DFT results

crystal & case & functional & remark & result \\
\hline
hafnium-doped c-SrTiO$_3$ (Pm-3m) (Hf on 12.5% of Ti sites, 2.1×10²¹ Hf atoms per cm³) & periodic dopants in charge state q = 0, undoped lattice parameters from r2SCAN, w/o SOC & LAK on r2SCAN geometries & not checked against measurements; forms that distort the whole host were lower & shift of the valence band maximum on doping, referenced to the host atomic cores -0.051 eV; fraction of spectral weight preserved at the valence band edge 100 %; atom-projected weight of Hf at the valence band edge E$_V$ 0.0 %; E$_C$(doped) − E$_C$(undoped) with the host cores aligned 0.054 eV; unfolded spectral weight of the conduction band minimum 71 %; Hf contribution to the conduction band minimum 0.4 % \\
bulk AlP (F-43m) in which 1.56% of the aluminum sites are occupied by beryllium (impurity density 3.8×10²⁰ cm⁻³) & periodic dopants in charge state q = 0, undoped lattice parameters from r2SCAN, w/o SOC & HSE06 on r2SCAN geometries & not checked against measurements & shift of the valence band maximum on doping, referenced to the host atomic cores 0.075 eV; fraction of spectral weight preserved at the valence band edge 95 %; atom-projected weight of Be at the valence band edge E$_V$ 0.8 %; E$_C$(doped) − E$_C$(undoped) with the host cores aligned 0.039 eV; unfolded spectral weight of the conduction band minimum 100 %; Be contribution to the conduction band minimum 0.4 % \\
GaN (space group P63mc) doped with 2.7×10²¹ cm⁻³ Bi (6.25% of the N sublattice) & periodic dopants in charge state q = 0, undoped lattice parameters from r2SCAN, w/o SOC & HSE06 on r2SCAN geometries & not checked against measurements & shift of the valence band maximum on doping, referenced to the host atomic cores -0.212 eV; fraction of spectral weight preserved at the valence band edge 64 %; atom-projected weight of Bi at the valence band edge E$_V$ 0.6 %; E$_C$(doped) − E$_C$(undoped) with the host cores aligned -0.152 eV; unfolded spectral weight of the conduction band minimum 77 %; Bi contribution to the conduction band minimum 0.8 % \\
InGaZnO$_4$ in the R3m structure with 11.1% P occupancy of the Ga positions (dopant density 1.4×10²¹ cm⁻³) & Ga/Zn layer-ordered crystal, periodic neutral dopants on C$_s$ sites, pristine r2SCAN cell, no SOC & LAK on r2SCAN geometries & not checked against measurements; another form is close in energy, and other methods may prefer it & shift of the valence band maximum on doping, referenced to the host atomic cores -0.107 eV; fraction of spectral weight preserved at the valence band edge 94 %; atom-projected weight of P at the valence band edge E$_V$ 0.1 %; E$_C$(doped) − E$_C$(undoped) with the host cores aligned -0.176 eV; unfolded spectral weight of the conduction band minimum 96 %; P contribution to the conduction band minimum 2.0 % \\
anatase TiO2 (I41/amd) with Sn on 3.12% of the Ti sites (9.1×10²⁰ cm⁻³) & periodic array of neutral dopants, at the undoped r2SCAN lattice, no spin-orbit coupling & LAK on r2SCAN geometries & not checked against measurements & shift of the valence band maximum on doping, referenced to the host atomic cores -0.010 eV; fraction of spectral weight preserved at the valence band edge 99 %; atom-projected weight of Sn at the valence band edge E$_V$ 0.1 %; E$_C$(doped) − E$_C$(undoped) with the host cores aligned 0.041 eV; unfolded spectral weight of the conduction band minimum 92 %; Sn contribution to the conduction band minimum 0.0 % \\
rutile GeO2 (P42/mnm) with Ta on 4.17% of the Ge sites (1.5×10²¹ cm⁻³) & periodic array of neutral dopants, at the undoped r2SCAN lattice, no spin-orbit coupling & r2SCAN & not checked against measurements; dopant states pin the Fermi level, so the carrier count is an estimate & shift of the valence band maximum on doping, referenced to the host atomic cores -0.034 eV; fraction of spectral weight preserved at the valence band edge 99 %; atom-projected weight of Ta at the valence band edge E$_V$ 0.0 %; energy of the minority-spin valence band edge relative to the majority-spin edge 0.000 eV; E$_C$(doped) − E$_C$(undoped) with the host cores aligned 0.178 eV; unfolded spectral weight of the conduction band minimum 93 % \\
R3m phase of InGaZnO$_4$ with niobium impurities occupying 4% of the gallium lattice sites (4.9×10²⁰ per cm³) & Ga/Zn layer-ordered crystal, periodic neutral dopants on C$_s$ sites, pristine r2SCAN cell, no SOC & LAK on r2SCAN geometries & not checked against measurements & shift of the valence band maximum on doping, referenced to the host atomic cores -0.011 eV; fraction of spectral weight preserved at the valence band edge 91 %; atom-projected weight of Nb at the valence band edge E$_V$ 0.1 %; E$_C$(doped) − E$_C$(undoped) with the host cores aligned 0.006 eV; unfolded spectral weight of the conduction band minimum 99 %; Nb contribution to the conduction band minimum 0.3 % \\
4H-SiC:In (P63mc, 0.781% of C sites, [In] = 3.8×10²⁰ cm⁻³) & neutral dopants periodically arranged on hexagonal sites (4 Si neighbors, symmetry 3m), undoped lattice constants from r2SCAN, SOC omitted & TASK on r2SCAN geometries & not checked against measurements; another form is close in energy, and other methods may prefer it & shift of the valence band maximum on doping, referenced to the host atomic cores -0.043 eV; fraction of spectral weight preserved at the valence band edge 88 %; atom-projected weight of In at the valence band edge E$_V$ 0.2 %; energy of the minority-spin valence band edge relative to the majority-spin edge 0.003 eV; E$_C$(doped) − E$_C$(undoped) with the host cores aligned -0.003 eV; unfolded spectral weight of the conduction band minimum 96 % \\
InP (F-43m) with Tl on 1.56% of the In sites (3.1×10²⁰ cm⁻³) & periodic array of neutral dopants, at the undoped r2SCAN+rVV10 lattice, no spin-orbit coupling & TASK on r2SCAN geometries & not checked against measurements & shift of the valence band maximum on doping, referenced to the host atomic cores 0.009 eV; fraction of spectral weight preserved at the valence band edge 100 %; atom-projected weight of Tl at the valence band edge E$_V$ 0.5 %; E$_C$(doped) − E$_C$(undoped) with the host cores aligned -0.049 eV; unfolded spectral weight of the conduction band minimum 93 %; Tl contribution to the conduction band minimum 4.9 % \\
4H-SiC (P63mc) with Ti on 1.56% of the C sites (7.6×10²⁰ cm⁻³) & periodic array of neutral dopants, site beside 4 Si (quasi-cubic), at the undoped r2SCAN lattice, site symmetry m, no spin-orbit coupling & r2SCAN & not checked against measurements & shift of the valence band maximum on doping, referenced to the host atomic cores -0.084 eV; fraction of spectral weight preserved at the valence band edge 86 %; atom-projected weight of Ti at the valence band edge E$_V$ 1.4 %; E$_C$(doped) − E$_C$(undoped) with the host cores aligned 0.067 eV; unfolded spectral weight of the conduction band minimum 70 %; Ti contribution to the conduction band minimum 16 % \\
ZnO:Ta (P6₃mc) with [Ta] = 5.9×10²⁰ cm⁻³ (1.39% of Zn sites) & periodic impurity array (q = 0), undoped r2SCAN latt. params., site sym. 3m, w/o SOC & LAK on r2SCAN geometries & not checked against measurements; another form is close in energy, and other methods may prefer it & shift of the valence band maximum on doping, referenced to the host atomic cores -0.021 eV; fraction of spectral weight preserved at the valence band edge 89 %; atom-projected weight of Ta at the valence band edge E$_V$ 0.0 % \\
sulfur-doped 2H-MoSe$_2$ (P63/mmc) at a doping concentration of 2.0×10²¹ cm⁻³ (6.25% of Se sites) & layered bulk, neutral dopants in a periodic supercell, undoped r2SCAN+rVV10 lattice parameters, without SOC & TASK on r2SCAN+rVV10 geometries & not checked against measurements & shift of the valence band maximum on doping, referenced to the host atomic cores 0.014 eV; fraction of spectral weight preserved at the valence band edge 99 %; atom-projected weight of S at the valence band edge E$_V$ 2.4 %; E$_C$(doped) − E$_C$(undoped) with the host cores aligned 0.027 eV; unfolded spectral weight of the conduction band minimum 85 %; S contribution to the conduction band minimum 1.0 % \\
bulk InSb (F-43m) in which 6.25% of the antimony sites are occupied by bismuth (impurity density 9.0×10²⁰ cm⁻³) & periodic doping, neutral charge state, lattice vectors held at pristine r2SCAN+rVV10 values, SOC off & LAK on r2SCAN geometries & not checked against measurements & shift of the valence band maximum on doping, referenced to the host atomic cores 0.035 eV; fraction of spectral weight preserved at the valence band edge 99 %; atom-projected weight of Bi at the valence band edge E$_V$ 5.3 %; E$_C$(doped) − E$_C$(undoped) with the host cores aligned -0.060 eV; unfolded spectral weight of the conduction band minimum 99 %; Bi contribution to the conduction band minimum 3.0 % \\
AlAs (space group F-43m) doped with Sn to 1.4×10²¹ cm⁻³ (6.25% substitution of Al) & periodic dopants in charge state q = 0, undoped lattice parameters from r2SCAN, w/o SOC & LAK on r2SCAN geometries & not checked against measurements; its carriers are neither clearly free nor bound & shift of the valence band maximum on doping, referenced to the host atomic cores -0.051 eV; fraction of spectral weight preserved at the valence band edge 98 %; atom-projected weight of Sn at the valence band edge E$_V$ 2.4 %; energy of the minority-spin valence band edge relative to the majority-spin edge 0.011 eV; E$_C$(doped) − E$_C$(undoped) with the host cores aligned -0.079 eV; unfolded spectral weight of the conduction band minimum 99 % \\
bulk InSb (F-43m) in which 3.12% of the antimony sites are occupied by tellurium (impurity density 4.5×10²⁰ cm⁻³) & periodic doping, neutral charge state, lattice vectors held at pristine r2SCAN+rVV10 values, SOC off & HSE06 on r2SCAN geometries & not checked against measurements & shift of the valence band maximum on doping, referenced to the host atomic cores -0.060 eV; fraction of spectral weight preserved at the valence band edge 99 %; atom-projected weight of Te at the valence band edge E$_V$ 1.5 %; E$_C$(doped) − E$_C$(undoped) with the host cores aligned -0.075 eV; unfolded spectral weight of the conduction band minimum 99 %; Te contribution to the conduction band minimum 1.4 % \\
anatase TiO2 (I41/amd) with F on 1.56% of the O sites (9.1×10²⁰ cm⁻³) & periodic array of neutral dopants, at the undoped r2SCAN lattice, no spin-orbit coupling & LAK on r2SCAN geometries & not checked against measurements & shift of the valence band maximum on doping, referenced to the host atomic cores -0.046 eV; fraction of spectral weight preserved at the valence band edge 98 %; atom-projected weight of F at the valence band edge E$_V$ 0.1 %; E$_C$(doped) − E$_C$(undoped) with the host cores aligned 0.025 eV; unfolded spectral weight of the conduction band minimum 99 %; F contribution to the conduction band minimum 0.0 % \\